Simulation summary

At the r2SCAN with HSE06 band edges level, interstitial Ca in CaCuAs [P63/mmc] (remark: further charges may be stable) shows an ε(+2/+1) − Ev of 0.24 eV, an Ec − ε(+2/+1) of 0.28 eV, an ε(+1/0) − Ev of 0.43 eV and an Ec − ε(+1/0) of 0.09 eV.

According to DD-RSH-CAM, a substitutional chlorine impurity at the selenium site in BiSe3Si [#148] has an ε(+1/-1) − Ev of 0.84 eV and an Ec − ε(+1/-1) of 0.56 eV.